Calculated properties

Compound  System  Method  Remark  Gibbs energy rise at 25 °C (between the two points that set ωB97M-V's barrier) [kJ/mol]
aqueous oxidation of the SiH2-Si back bond at an edge site of an H-capped Si10 cluster modelling silicon (100), by H2O2 with NH3  extra explicit H2O: 3, etchant: 1 M and preassociated, oxidation: multistep  B3LYP-D4/C-PCM  this method missed its lab check  87.6
aqueous cleavage of the Al-O bond of [Al(OH)3-OSi(OH)3]⁻ (a cluster model of a silicate of Al) by HF with H3O⁺  via initial addition of the incoming ligand to the metal, 1 M etchant as a preformed complex, 3 added explicit waters  B3LYP-D4/C-PCM  this method missed its lab check; the metal has fewer neighbors than in many solids, so may react far more easily than its film; the metal may hold too few waters; ωB97M-V's barriers on metals are below measured ones; forms with a further bridge, which can be much lower, were left out  25.3
F⁻ attack with NH4⁺ on the Ge-Ge bond of Ge(GeH3)3-GeH3 in aqueous solution (germanium cluster model)  extra explicit H2O: 3, etchant: 1 mol/L, preassociated, pathway: direct, no adduct  B3LYP-D4/C-PCM  this method missed its lab check; ωB97M-V's barriers for Ge and SiGe are far above those from measured etch rates  176.2
the aqueous cleavage of the Ti-O bond of Ti(OH)3-OTi(OH)3 (a cluster model of TiO2) by F⁻  3 further explicit waters, etchant at 1 mol/L, a path on which the metal first binds the new group  B3LYP-D4/C-PCM  this method missed its lab check; the metal has fewer neighbors than in many solids, so may react far more easily than its film; the metal may hold too few waters; ωB97M-V's barriers on metals are below measured ones; forms with a further bridge, which can be much lower, were left out  62.6